Relaxed structures from a DFT study of Mn substituting for Si at the (114)[1-10] symmetric tilt grain boundary in C11b MoSi2

They can include metastable forms and reference structures, such as a clean host or a free molecule. Learned potentials proposed many of the starting structures, and made any amorphous part.

A periodic cell (1 Mn, 48 Mo and 95 Si atoms, net moment 2.4 μB), relaxed in r2SCAN with the first 24 atoms held:
144
Lattice="6.792 -5.9819 0 6.792 5.9819 0 0 0 24.0344" pbc="T T T"
Si 7.597 -3.349 0.242
Si 5.333 2.633 0.242
Si 9.861 2.633 0.242
Mo 2.32 -0.952 0.492
Mo 6.848 -0.952 0.492
Mo 11.376 -0.952 0.492
Si 2.655 1.518 0.981
Si 7.183 1.518 0.981
Si 11.711 1.518 0.981
Si 4.716 -1.73 1.651
Si 9.244 -1.73 1.651
Si 6.98 4.252 1.651
Si 2.054 0.121 22.04
Si 6.582 0.121 22.04
Si 11.11 0.121 22.04
Si 6.552 -2.538 22.349
Si 4.288 3.444 22.349
Si 8.816 3.444 22.349
Mo 6.556 -5.119 22.925
Mo 4.292 0.863 22.925
Mo 8.82 0.863 22.925
Si 4.53 -1.563 23.307
Si 9.058 -1.563 23.307
Si 6.794 4.419 23.307
Mo 7.033 -5.204 2.064
Mo 4.769 0.778 2.063
Mo 9.297 0.778 2.064
Si 6.961 -2.637 2.561
Si 4.697 3.345 2.562
Si 9.226 3.345 2.561
Si 7.003 -0.05 3.013
Si 11.531 -0.051 3.012
Si 2.475 -0.049 3.014
Mo 4.725 -3.477 3.515
Mo 9.253 -3.476 3.517
Mo 6.989 2.505 3.515
Si 4.728 -0.905 4.055
Si 9.255 -0.905 4.057
Si 6.992 5.078 4.057
Si 6.986 -4.334 4.496
Si 4.722 1.647 4.495
Si 9.25 1.647 4.497
Mo 2.467 -1.773 4.994
Mo 6.994 -1.773 4.997
Mo 11.521 -1.773 4.996
Si 2.46 0.787 5.518
Si 6.988 0.784 5.513
Si 11.514 0.782 5.512
Si 4.724 -2.627 5.981
Si 9.252 -2.626 5.985
Si 6.989 3.356 5.981
Mo 0.197 -0.058 6.476
Mo 4.723 -0.059 6.474
Mo 9.248 -0.061 6.48
Si 6.986 -3.475 7.011
Si 4.719 2.515 7.013
Si 9.252 2.51 7.012
Si 2.457 -0.902 7.478
Si 6.98 -0.908 7.481
Si 11.513 -0.9 7.483
Mo 2.453 1.647 7.983
Mo 6.979 1.642 7.969
Mo 11.511 1.638 7.966
Si 4.722 -1.752 8.486
Si 9.245 -1.766 8.493
Si 6.982 4.233 8.479
Si 6.986 -5.198 8.93
Si 4.72 0.787 8.912
Si 9.248 0.77 8.927
Mo 6.961 -2.644 9.432
Mo 9.237 3.344 9.411
Mo 4.706 3.359 9.412
Si 2.465 -0.111 10.009
Si 6.97 -0.119 10.014
Si 11.485 -0.133 10.047
Si 4.744 -3.472 10.334
Si 9.248 -3.421 10.431
Si 7.006 2.547 10.351
Mo 4.739 -0.857 10.906
Mo 9.218 -0.89 10.94
Mo 7.032 5.114 10.914
Si 6.779 -4.415 11.313
Si 9.025 1.547 11.291
Si 4.535 1.576 11.274
Si 3.724 -2.657 12.255
Si 5.986 3.393 12.306
Mn 8.086 -2.804 12.42
Mo 2.329 0.813 12.475
Mo 11.215 0.913 12.519
Mo 6.724 0.997 12.51
Si 6.418 -1.42 12.869
Si 1.872 -1.572 13.025
Si 10.822 -1.602 12.956
Si 6.589 -4.282 13.63
Si 4.381 1.718 13.657
Si 8.877 1.72 13.68
Mo 4.309 -0.806 14.056
Mo 8.846 -0.751 14.094
Mo 6.56 5.196 14.095
Si 8.949 -3.37 14.547
Si 4.381 -3.364 14.557
Si 6.635 2.632 14.58
Si 2.062 0.035 15.002
Si 6.593 0.046 15.014
Si 11.115 0.031 15.017
Mo 6.608 -2.502 15.491
Mo 4.347 3.458 15.542
Mo 8.871 3.476 15.538
Si 6.601 -5.08 16.047
Si 4.338 0.887 16.062
Si 8.869 0.9 16.064
Si 4.354 -1.664 16.497
Si 8.869 -1.649 16.489
Si 6.609 4.331 16.509
Mo 2.068 1.769 16.986
Mo 6.594 1.767 17.011
Mo 11.13 1.77 17.006
Si 2.073 -0.788 17.514
Si 6.599 -0.793 17.509
Si 11.128 -0.787 17.519
Si 6.604 -3.357 17.968
Si 4.333 2.62 17.988
Si 8.862 2.619 17.99
Mo 4.329 0.053 18.482
Mo 8.858 0.054 18.487
Mo 13.387 0.057 18.487
Si 4.329 -2.518 19.014
Si 8.857 -2.518 19.013
Si 6.592 3.466 19.018
Si 2.065 0.896 19.482
Si 6.593 0.896 19.485
Si 11.12 0.898 19.484
Mo 2.066 -1.643 19.982
Mo 6.594 -1.644 19.976
Mo 11.12 -1.645 19.98
Si 6.591 -4.234 20.483
Si 4.327 1.746 20.486
Si 8.856 1.746 20.487
Si 4.322 -0.785 20.924
Si 8.848 -0.784 20.925
Si 6.585 5.199 20.924
Mo 4.335 -3.349 21.426
Mo 8.863 -3.35 21.423
Mo 6.598 2.631 21.427

A periodic cell (1 Mn, 48 Mo and 95 Si atoms, net moment 3.8 μB), relaxed in r2SCAN with the first 24 atoms held:
144
Lattice="6.792 -5.9819 0 6.792 5.9819 0 0 0 24.0344" pbc="T T T"
Si 7.597 -3.349 0.242
Si 5.333 2.633 0.242
Si 9.861 2.633 0.242
Mo 2.32 -0.952 0.492
Mo 6.848 -0.952 0.492
Mo 11.376 -0.952 0.492
Si 2.655 1.518 0.981
Si 7.183 1.518 0.981
Si 11.711 1.518 0.981
Si 4.716 -1.73 1.651
Si 9.244 -1.73 1.651
Si 6.98 4.252 1.651
Si 2.054 0.121 22.04
Si 6.582 0.121 22.04
Si 11.11 0.121 22.04
Si 6.552 -2.538 22.349
Si 4.288 3.444 22.349
Si 8.816 3.444 22.349
Mo 6.556 -5.119 22.925
Mo 4.292 0.863 22.925
Mo 8.82 0.863 22.925
Si 4.53 -1.563 23.307
Si 9.058 -1.563 23.307
Si 6.794 4.419 23.307
Mo 7.033 -5.201 2.059
Mo 4.769 0.781 2.058
Mo 9.297 0.781 2.059
Si 6.961 -2.633 2.558
Si 4.697 3.349 2.557
Si 9.224 3.349 2.556
Si 2.474 -0.046 3.007
Si 7.003 -0.046 3.008
Si 11.53 -0.047 3.008
Mo 4.724 -3.472 3.51
Mo 9.251 -3.472 3.51
Mo 6.988 2.51 3.51
Si 4.727 -0.898 4.048
Si 9.254 -0.898 4.051
Si 6.99 5.084 4.05
Si 6.985 -4.327 4.489
Si 4.721 1.654 4.487
Si 9.249 1.654 4.488
Mo 2.465 -1.766 4.986
Mo 6.992 -1.765 4.989
Mo 11.52 -1.765 4.988
Si 2.458 0.793 5.502
Si 6.986 0.793 5.503
Si 11.514 0.791 5.504
Si 4.722 -2.617 5.971
Si 9.249 -2.616 5.972
Si 6.987 3.365 5.973
Mo 0.194 -0.047 6.468
Mo 4.722 -0.049 6.458
Mo 9.25 -0.05 6.47
Si 6.979 -3.458 7.001
Si 4.72 2.525 7
Si 9.248 2.521 6.999
Si 2.452 -0.891 7.464
Si 6.982 -0.886 7.474
Si 11.511 -0.89 7.471
Mo 2.443 1.657 7.956
Mo 6.98 1.655 7.956
Mo 11.507 1.65 7.958
Si 4.706 -1.734 8.462
Si 9.24 -1.741 8.473
Si 6.98 4.246 8.475
Si 6.975 -5.183 8.914
Si 4.721 0.8 8.896
Si 9.244 0.789 8.915
Mo 6.963 -2.617 9.417
Mo 4.705 3.367 9.399
Mo 9.23 3.352 9.396
Si 2.435 -0.102 9.991
Si 6.961 -0.109 10.043
Si 11.502 -0.108 10.02
Si 4.745 -3.439 10.326
Si 9.265 -3.436 10.333
Si 7.014 2.547 10.331
Mo 9.257 -0.871 10.919
Mo 4.686 -0.822 10.852
Mo 7.011 5.142 10.916
Si 6.831 -4.359 11.308
Si 4.528 1.595 11.275
Si 9.037 1.574 11.301
Si 3.772 -2.618 12.275
Si 6.04 3.35 12.296
Si 8.458 -2.672 12.388
Mo 2.266 0.91 12.505
Mo 11.281 0.941 12.502
Mo 6.73 0.972 12.498
Mn 6.371 -1.735 12.739
Si 1.891 -1.549 13.015
Si 10.968 -1.524 12.998
Si 6.67 -4.263 13.679
Si 4.402 1.688 13.668
Si 8.886 1.714 13.674
Mo 4.272 -0.805 14.083
Mo 8.88 -0.784 14.092
Mo 6.569 5.201 14.083
Si 8.93 -3.382 14.628
Si 4.404 -3.341 14.568
Si 6.64 2.601 14.585
Si 6.586 -0.025 14.947
Si 2.077 0.025 15.039
Si 11.126 0.041 15.036
Mo 4.354 3.459 15.545
Mo 8.867 3.459 15.534
Mo 6.622 -2.539 15.555
Si 6.602 -5.093 16.077
Si 4.353 0.876 16.069
Si 8.859 0.885 16.067
Si 4.345 -1.668 16.515
Si 8.875 -1.657 16.512
Si 6.611 4.317 16.512
Mo 2.076 1.752 17.026
Mo 6.599 1.752 17.009
Mo 11.125 1.762 17.014
Si 2.073 -0.799 17.527
Si 6.603 -0.795 17.51
Si 11.129 -0.797 17.525
Si 6.601 -3.367 17.993
Si 4.338 2.611 17.995
Si 8.862 2.61 17.993
Mo 4.333 0.045 18.494
Mo 8.861 0.048 18.495
Mo 13.388 0.046 18.495
Si 4.331 -2.523 19.022
Si 8.858 -2.523 19.024
Si 6.593 3.457 19.02
Si 2.066 0.89 19.495
Si 6.594 0.89 19.489
Si 11.121 0.893 19.489
Mo 2.066 -1.649 19.985
Mo 6.595 -1.649 19.985
Mo 11.123 -1.649 19.986
Si 6.592 -4.239 20.49
Si 4.329 1.742 20.49
Si 8.856 1.742 20.49
Si 4.321 -0.788 20.929
Si 8.848 -0.787 20.928
Si 6.585 5.194 20.929
Mo 4.335 -3.353 21.431
Mo 8.863 -3.353 21.432
Mo 6.599 2.629 21.43

A periodic cell (1 Mn, 48 Mo and 95 Si atoms, net moment 1.2 μB), relaxed in r2SCAN with the first 24 atoms held:
144
Lattice="6.792 -5.9819 0 6.792 5.9819 0 0 0 24.0344" pbc="T T T"
Si 7.597 -3.349 0.242
Si 5.333 2.633 0.242
Si 9.861 2.633 0.242
Mo 2.32 -0.952 0.492
Mo 6.848 -0.952 0.492
Mo 11.376 -0.952 0.492
Si 2.655 1.518 0.981
Si 7.183 1.518 0.981
Si 11.711 1.518 0.981
Si 4.716 -1.73 1.651
Si 9.244 -1.73 1.651
Si 6.98 4.252 1.651
Si 2.054 0.121 22.04
Si 6.582 0.121 22.04
Si 11.11 0.121 22.04
Si 6.552 -2.538 22.349
Si 4.288 3.444 22.349
Si 8.816 3.444 22.349
Mo 6.556 -5.119 22.925
Mo 4.292 0.863 22.925
Mo 8.82 0.863 22.925
Si 4.53 -1.563 23.307
Si 9.058 -1.563 23.307
Si 6.794 4.419 23.307
Mo 7.043 -5.206 2.07
Mo 4.779 0.776 2.068
Mo 9.307 0.776 2.068
Si 6.97 -2.641 2.565
Si 4.706 3.343 2.565
Si 9.234 3.341 2.564
Si 2.487 -0.055 3.013
Si 7.015 -0.055 3.014
Si 11.544 -0.055 3.014
Mo 4.739 -3.482 3.519
Mo 9.267 -3.482 3.519
Mo 7.004 2.5 3.517
Si 4.746 -0.913 4.058
Si 9.272 -0.912 4.06
Si 7.01 5.075 4.066
Si 7.004 -4.339 4.504
Si 4.741 1.641 4.498
Si 9.268 1.639 4.497
Mo 2.489 -1.782 5.003
Mo 7.012 -1.781 5.004
Mo 11.542 -1.779 5.002
Si 2.482 0.775 5.515
Si 7.009 0.775 5.516
Si 11.541 0.77 5.519
Si 4.751 -2.639 5.989
Si 9.273 -2.637 5.987
Si 7.013 3.349 5.984
Mo 0.225 -0.065 6.494
Mo 4.75 -0.073 6.484
Mo 9.276 -0.07 6.486
Si 7.01 -3.489 7.033
Si 4.748 2.506 7.013
Si 9.286 2.485 7.007
Si 2.484 -0.917 7.478
Si 7.013 -0.928 7.495
Si 11.545 -0.906 7.502
Mo 2.482 1.629 7.967
Mo 7.017 1.634 7.967
Mo 11.54 1.625 7.987
Si 4.744 -1.772 8.493
Si 9.261 -1.78 8.489
Si 7.021 4.237 8.473
Si 9.293 0.735 8.921
Si 4.756 0.774 8.908
Si 7.016 -5.169 9.031
Mo 9.294 3.302 9.443
Mo 4.729 3.351 9.422
Mo 7 -2.599 9.459
Si 2.502 -0.121 10.002
Si 6.996 -0.105 10.027
Si 11.54 -0.175 10.131
Si 4.865 -3.608 10.341
Si 7.03 2.549 10.327
Si 9.288 -3.503 10.351
Mo 4.769 -0.849 10.886
Mo 7.113 5.062 10.899
Mo 9.249 -0.96 10.97
Si 8.959 1.454 11.263
Si 4.566 1.563 11.265
Si 3.41 -2.622 11.933
Si 5.959 3.4 12.225
Si 6.72 -4.921 12.348
Si 8.026 -2.883 12.254
Mn 5.621 -2.991 12.468
Mo 2.385 0.837 12.47
Mo 6.747 1.06 12.512
Mo 11.027 0.839 12.571
Si 10.85 -1.616 13.042
Si 6.615 -1.209 13.03
Si 1.878 -1.536 13.132
Si 4.399 1.748 13.666
Si 8.881 1.742 13.678
Mo 4.319 -0.782 14.023
Mo 6.507 5.164 14.049
Mo 8.811 -0.769 14.11
Si 4.365 -3.39 14.52
Si 8.87 -3.378 14.546
Si 6.62 2.675 14.565
Si 2.046 0.069 15.007
Si 11.109 0.06 15.019
Si 6.586 0.1 15.068
Mo 6.572 -2.454 15.494
Mo 4.306 3.471 15.53
Mo 8.854 3.495 15.534
Si 6.57 -5.02 15.955
Si 4.314 0.902 16.053
Si 8.853 0.912 16.069
Si 4.324 -1.658 16.486
Si 8.827 -1.646 16.5
Si 6.578 4.356 16.51
Mo 2.05 1.775 16.989
Mo 6.578 1.786 17.009
Mo 11.099 1.781 17.002
Si 2.051 -0.775 17.508
Si 6.582 -0.797 17.507
Si 11.103 -0.774 17.511
Si 6.579 -3.35 17.951
Si 4.312 2.627 17.99
Si 8.847 2.63 17.994
Mo 4.317 0.063 18.474
Mo 8.842 0.064 18.489
Mo 13.37 0.07 18.465
Si 4.319 -2.51 19.009
Si 8.84 -2.51 19.01
Si 6.578 3.479 19.017
Si 2.049 0.903 19.478
Si 6.58 0.904 19.482
Si 11.108 0.907 19.478
Mo 2.056 -1.635 19.977
Mo 6.582 -1.638 19.977
Mo 11.11 -1.638 19.979
Si 6.583 -4.228 20.477
Si 4.32 1.75 20.485
Si 8.847 1.75 20.488
Si 4.314 -0.781 20.921
Si 8.839 -0.781 20.924
Si 6.578 5.207 20.917
Mo 4.329 -3.347 21.425
Mo 8.857 -3.348 21.422
Mo 6.593 2.636 21.427

A periodic cell (1 Mn, 48 Mo and 95 Si atoms, net moment 3.4 μB), relaxed in r2SCAN with the first 24 atoms held:
144
Lattice="6.792 -5.9819 0 6.792 5.9819 0 0 0 24.0344" pbc="T T T"
Si 7.597 -3.349 0.242
Si 5.333 2.633 0.242
Si 9.861 2.633 0.242
Mo 2.32 -0.952 0.492
Mo 6.848 -0.952 0.492
Mo 11.376 -0.952 0.492
Si 2.655 1.518 0.981
Si 7.183 1.518 0.981
Si 11.711 1.518 0.981
Si 4.716 -1.73 1.651
Si 9.244 -1.73 1.651
Si 6.98 4.252 1.651
Si 2.054 0.121 22.04
Si 6.582 0.121 22.04
Si 11.11 0.121 22.04
Si 6.552 -2.538 22.349
Si 4.288 3.444 22.349
Si 8.816 3.444 22.349
Mo 6.556 -5.119 22.925
Mo 4.292 0.863 22.925
Mo 8.82 0.863 22.925
Si 4.53 -1.563 23.307
Si 9.058 -1.563 23.307
Si 6.794 4.419 23.307
Mo 7.057 -5.2 2.059
Mo 4.793 0.782 2.059
Mo 9.321 0.782 2.058
Si 6.98 -2.634 2.557
Si 4.717 3.349 2.56
Si 9.245 3.348 2.558
Si 2.502 -0.05 3.007
Si 7.03 -0.049 3.008
Si 11.558 -0.049 3.008
Mo 4.755 -3.476 3.507
Mo 9.284 -3.476 3.507
Mo 7.02 2.507 3.509
Si 4.767 -0.901 4.05
Si 9.295 -0.901 4.05
Si 7.03 5.083 4.053
Si 7.025 -4.331 4.489
Si 9.29 1.649 4.489
Si 4.761 1.651 4.489
Mo 2.51 -1.771 4.989
Mo 7.039 -1.77 4.984
Mo 11.568 -1.769 4.992
Si 2.511 0.785 5.5
Si 7.038 0.786 5.505
Si 11.566 0.785 5.505
Si 4.777 -2.625 5.974
Si 9.306 -2.622 5.972
Si 7.041 3.358 5.976
Mo 0.255 -0.055 6.472
Mo 4.78 -0.055 6.465
Mo 9.309 -0.057 6.468
Si 7.047 -3.473 6.992
Si 4.786 2.518 7.002
Si 9.315 2.508 6.998
Si 2.52 -0.904 7.468
Si 7.052 -0.903 7.47
Si 11.579 -0.89 7.492
Mo 2.531 1.641 7.947
Mo 11.576 1.645 7.949
Mo 7.049 1.647 7.96
Si 4.793 -1.742 8.466
Si 9.321 -1.747 8.469
Si 7.047 4.238 8.462
Si 4.797 0.787 8.91
Si 9.343 0.769 8.915
Si 7.07 -5.182 8.955
Mo 7.056 -2.606 9.38
Mo 9.316 3.333 9.413
Mo 4.769 3.351 9.42
Si 2.543 -0.108 10.013
Si 7.052 -0.121 10.016
Si 11.635 -0.098 10.141
Si 4.795 -3.453 10.304
Si 9.296 -3.487 10.313
Si 7.074 2.537 10.326
Mo 4.825 -0.864 10.912
Mo 9.359 -0.885 10.913
Mo 7.163 5.056 10.88
Si 9.03 1.532 11.28
Si 4.533 1.562 11.28
Mn 6.701 -4.394 11.359
Si 8.242 -2.674 12.213
Si 3.687 -2.631 12.21
Si 5.989 3.371 12.214
Mo 2.239 0.914 12.494
Mo 6.701 0.955 12.526
Mo 11.068 0.952 12.633
Si 1.853 -1.538 13.04
Si 6.396 -1.529 13.032
Si 10.907 -1.532 13.028
Si 6.506 -4.265 13.678
Si 4.329 1.726 13.657
Si 8.829 1.716 13.674
Mo 4.254 -0.789 14.072
Mo 8.745 -0.812 14.067
Mo 6.506 5.193 14.072
Si 4.294 -3.354 14.583
Si 8.838 -3.37 14.565
Si 6.583 2.634 14.569
Si 6.54 0.049 15.036
Si 11.061 0.048 15.042
Si 2.014 0.051 15.02
Mo 6.551 -2.515 15.535
Mo 4.286 3.468 15.528
Mo 8.812 3.475 15.54
Si 6.551 -5.08 16.064
Si 4.287 0.896 16.066
Si 8.812 0.898 16.072
Si 4.292 -1.656 16.508
Si 8.817 -1.659 16.504
Si 6.553 4.331 16.503
Mo 2.023 1.766 17.014
Mo 6.551 1.768 17.012
Mo 11.075 1.765 17.029
Si 2.029 -0.788 17.523
Si 6.557 -0.791 17.525
Si 11.084 -0.791 17.526
Si 6.557 -3.365 17.997
Si 4.295 2.618 17.994
Si 8.821 2.62 17.998
Mo 4.296 0.054 18.491
Mo 8.822 0.051 18.49
Mo 13.35 0.052 18.49
Si 4.298 -2.517 19.024
Si 8.827 -2.517 19.022
Si 6.563 3.466 19.021
Si 2.036 0.897 19.489
Si 6.564 0.897 19.49
Si 11.092 0.897 19.493
Mo 2.042 -1.644 19.984
Mo 6.571 -1.644 19.984
Mo 11.098 -1.645 19.983
Si 6.573 -4.237 20.491
Si 4.309 1.745 20.49
Si 8.836 1.745 20.491
Si 4.304 -0.785 20.929
Si 8.833 -0.785 20.93
Si 6.569 5.197 20.929
Mo 4.322 -3.351 21.432
Mo 8.85 -3.35 21.431
Mo 6.585 2.632 21.43

A periodic cell (1 Mn, 48 Mo and 95 Si atoms, net moment 1.9 μB), relaxed in r2SCAN with the first 24 atoms held:
144
Lattice="6.792 -5.9819 0 6.792 5.9819 0 0 0 24.0344" pbc="T T T"
Si 7.597 -3.349 0.242
Si 5.333 2.633 0.242
Si 9.861 2.633 0.242
Mo 2.32 -0.952 0.492
Mo 6.848 -0.952 0.492
Mo 11.376 -0.952 0.492
Si 2.655 1.518 0.981
Si 7.183 1.518 0.981
Si 11.711 1.518 0.981
Si 4.716 -1.73 1.651
Si 9.244 -1.73 1.651
Si 6.98 4.252 1.651
Si 2.054 0.121 22.04
Si 6.582 0.121 22.04
Si 11.11 0.121 22.04
Si 6.552 -2.538 22.349
Si 4.288 3.444 22.349
Si 8.816 3.444 22.349
Mo 6.556 -5.119 22.925
Mo 4.292 0.863 22.925
Mo 8.82 0.863 22.925
Si 4.53 -1.563 23.307
Si 9.058 -1.563 23.307
Si 6.794 4.419 23.307
Mo 7.032 -5.202 2.068
Mo 4.768 0.781 2.069
Mo 9.296 0.781 2.069
Si 6.961 -2.633 2.563
Si 4.697 3.348 2.564
Si 9.224 3.349 2.564
Si 2.475 -0.047 3.014
Si 7.002 -0.044 3.017
Si 11.531 -0.047 3.014
Mo 4.724 -3.472 3.52
Mo 9.252 -3.471 3.52
Mo 6.987 2.512 3.524
Si 4.726 -0.897 4.061
Si 9.255 -0.898 4.058
Si 6.99 5.082 4.059
Si 6.985 -4.328 4.496
Si 4.722 1.655 4.501
Si 9.248 1.655 4.5
Mo 2.463 -1.765 5.001
Mo 6.995 -1.764 5.004
Mo 11.519 -1.764 5.008
Si 2.459 0.785 5.514
Si 6.985 0.8 5.53
Si 11.512 0.795 5.514
Si 4.721 -2.613 5.984
Si 9.251 -2.618 5.983
Si 6.987 3.365 5.994
Mo 0.193 -0.05 6.486
Mo 4.723 -0.047 6.485
Mo 9.25 -0.05 6.486
Si 6.987 -3.471 7.003
Si 4.715 2.519 7.025
Si 9.24 2.529 7.024
Si 2.449 -0.891 7.495
Si 6.976 -0.886 7.479
Si 11.517 -0.894 7.478
Mo 2.457 1.653 7.975
Mo 6.962 1.665 7.995
Mo 11.516 1.664 7.964
Si 4.705 -1.732 8.486
Si 9.237 -1.735 8.484
Si 6.971 4.22 8.518
Si 6.995 -5.211 8.915
Si 9.229 0.815 8.923
Si 4.715 0.799 8.951
Mo 6.987 -2.64 9.444
Mo 9.227 3.372 9.421
Mo 4.696 3.388 9.493
Si 6.985 -0.083 10.02
Si 11.488 -0.061 9.979
Si 2.461 -0.127 10.086
Si 9.291 -3.549 10.322
Si 4.726 -3.415 10.343
Si 6.944 2.602 10.534
Mo 4.757 -0.853 10.903
Mo 9.266 -0.83 10.87
Mo 6.954 5.112 10.941
Si 6.727 -4.468 11.27
Si 4.761 1.625 11.349
Si 9.05 1.583 11.293
Si 7.894 -2.558 11.95
Si 3.747 -2.609 12.304
Si 11.709 -1.453 12.268
Mn 10.087 -2.882 12.525
Mo 6.831 0.84 12.521
Mo 2.098 0.88 12.529
Mo 11.308 0.987 12.48
Si 8.589 4.376 12.955
Si 6.353 -1.497 13.124
Si 6.633 -4.262 13.675
Si 4.59 1.631 13.677
Si 8.923 1.666 13.678
Mo 8.869 -0.834 14.03
Mo 4.256 -0.803 14.095
Mo 6.604 5.238 14.09
Si 6.662 2.685 14.436
Si 4.372 -3.382 14.582
Si 8.871 -3.369 14.553
Si 2.048 0.032 15.016
Si 6.648 0.037 15.044
Si 11.123 -0.011 14.957
Mo 6.601 -2.509 15.538
Mo 4.363 3.441 15.49
Mo 8.878 3.45 15.534
Si 8.888 0.877 16.047
Si 6.592 -5.098 16.066
Si 4.328 0.891 16.055
Si 4.328 -1.663 16.516
Si 8.88 -1.672 16.485
Si 6.593 4.316 16.47
Mo 2.066 1.764 16.997
Mo 6.605 1.755 16.992
Mo 11.128 1.753 17.002
Si 2.062 -0.798 17.511
Si 6.597 -0.797 17.522
Si 11.141 -0.804 17.492
Si 6.597 -3.374 17.992
Si 4.338 2.619 17.956
Si 8.857 2.612 17.98
Mo 4.329 0.049 18.487
Mo 8.865 0.042 18.476
Mo 13.388 0.047 18.491
Si 4.326 -2.524 19.016
Si 8.86 -2.525 19.011
Si 6.594 3.459 19.006
Si 2.063 0.892 19.482
Si 6.595 0.896 19.472
Si 11.121 0.888 19.481
Mo 2.066 -1.65 19.981
Mo 6.595 -1.648 19.98
Mo 11.121 -1.65 19.974
Si 6.591 -4.24 20.487
Si 4.329 1.746 20.48
Si 8.856 1.742 20.482
Si 4.32 -0.786 20.923
Si 8.85 -0.788 20.921
Si 6.583 5.194 20.923
Mo 4.335 -3.353 21.427
Mo 8.863 -3.352 21.426
Mo 6.599 2.63 21.424

A periodic cell (48 Mo and 96 Si atoms), relaxed in r2SCAN with the first 24 atoms held:
144
Lattice="6.792 -5.9819 0 6.792 5.9819 0 0 0 24.0344" pbc="T T T"
Si 7.597 -3.349 0.242
Si 5.333 2.633 0.242
Si 9.861 2.633 0.242
Mo 2.32 -0.952 0.492
Mo 6.848 -0.952 0.492
Mo 11.376 -0.952 0.492
Si 2.655 1.518 0.981
Si 7.183 1.518 0.981
Si 11.711 1.518 0.981
Si 4.716 -1.73 1.651
Si 9.244 -1.73 1.651
Si 6.98 4.252 1.651
Si 2.054 0.121 22.04
Si 6.582 0.121 22.04
Si 11.11 0.121 22.04
Si 6.552 -2.538 22.349
Si 4.288 3.444 22.349
Si 8.816 3.444 22.349
Mo 6.556 -5.119 22.925
Mo 4.292 0.863 22.925
Mo 8.82 0.863 22.925
Si 4.53 -1.563 23.307
Si 9.058 -1.563 23.307
Si 6.794 4.419 23.307
Mo 7.05 -5.198 2.064
Mo 4.787 0.784 2.066
Mo 9.313 0.784 2.067
Si 6.974 -2.629 2.557
Si 4.711 3.351 2.556
Si 9.238 3.351 2.558
Si 2.495 -0.047 3.005
Si 7.022 -0.044 3.01
Si 11.551 -0.045 3.005
Mo 4.746 -3.47 3.514
Mo 9.275 -3.47 3.512
Mo 7.01 2.512 3.518
Si 9.282 -0.894 4.049
Si 7.02 5.087 4.048
Si 4.754 -0.895 4.051
Si 7.013 -4.323 4.486
Si 4.75 1.656 4.487
Si 9.275 1.659 4.491
Mo 2.495 -1.763 4.996
Mo 7.025 -1.76 4.998
Mo 11.552 -1.762 4.994
Si 2.496 0.791 5.498
Si 7.02 0.802 5.517
Si 11.548 0.799 5.5
Si 4.757 -2.609 5.972
Si 9.288 -2.612 5.967
Si 7.025 3.37 5.978
Mo 0.235 -0.045 6.469
Mo 4.763 -0.045 6.475
Mo 9.289 -0.045 6.477
Si 7.03 -3.464 6.988
Si 4.768 2.514 6.986
Si 9.284 2.533 7.012
Si 11.561 -0.886 7.447
Si 2.498 -0.888 7.475
Si 7.023 -0.88 7.469
Mo 2.508 1.662 7.952
Mo 7.017 1.664 7.983
Mo 11.559 1.668 7.952
Si 4.754 -1.727 8.477
Si 9.29 -1.734 8.454
Si 7.04 4.234 8.484
Si 7.058 -5.186 8.892
Si 4.774 0.796 8.921
Si 9.273 0.816 8.913
Mo 7.031 -2.62 9.437
Mo 4.759 3.391 9.435
Mo 9.274 3.369 9.423
Si 11.554 -0.047 9.918
Si 2.536 -0.098 10.043
Si 7.027 -0.08 10.028
Si 9.372 -3.502 10.296
Si 4.773 -3.41 10.333
Si 6.991 2.598 10.494
Mo 4.802 -0.85 10.9
Mo 9.359 -0.865 10.883
Mo 7.051 5.143 10.89
Si 6.774 -4.461 11.254
Si 4.719 1.65 11.307
Si 9.059 1.577 11.313
Si 7.936 -2.552 11.924
Si 11.791 -1.562 11.91
Si 3.756 -2.626 12.286
Mo 11.327 0.942 12.448
Mo 6.785 0.877 12.518
Mo 2.194 1.063 12.535
Si 1.858 -1.494 12.941
Si 10.111 -2.552 13.008
Si 6.37 -1.505 13.128
Si 6.605 -4.24 13.659
Si 4.565 1.57 13.701
Si 8.872 1.699 13.681
Mo 4.238 -0.817 14.109
Mo 8.77 -0.801 14.102
Mo 6.577 5.232 14.055
Si 6.619 2.701 14.453
Si 4.339 -3.393 14.581
Si 8.732 -3.415 14.7
Si 11.088 -0.013 14.942
Si 2.018 0.016 15.036
Si 6.572 0.048 15.067
Mo 4.304 3.443 15.518
Mo 8.848 3.453 15.529
Mo 6.55 -2.512 15.551
Si 6.548 -5.107 16.063
Si 4.288 0.887 16.085
Si 8.848 0.887 16.068
Si 4.291 -1.665 16.528
Si 8.847 -1.653 16.526
Si 6.564 4.317 16.47
Mo 11.098 1.75 17.003
Mo 2.029 1.754 17.036
Mo 6.57 1.761 17
Si 2.031 -0.802 17.525
Si 6.564 -0.794 17.539
Si 11.106 -0.796 17.501
Si 6.564 -3.377 18.01
Si 4.309 2.619 17.979
Si 8.832 2.613 17.984
Mo 4.301 0.047 18.497
Mo 8.835 0.046 18.492
Mo 13.36 0.045 18.49
Si 4.304 -2.526 19.024
Si 8.836 -2.524 19.029
Si 6.572 3.461 19.013
Si 2.041 0.885 19.503
Si 6.573 0.899 19.482
Si 11.101 0.888 19.487
Mo 2.049 -1.651 19.983
Mo 6.576 -1.648 19.985
Mo 11.105 -1.649 19.978
Si 6.576 -4.242 20.493
Si 4.315 1.744 20.489
Si 8.842 1.742 20.489
Si 4.308 -0.788 20.931
Si 8.838 -0.787 20.929
Si 6.572 5.193 20.927
Mo 4.325 -3.354 21.431
Mo 8.853 -3.354 21.435
Mo 6.589 2.629 21.427
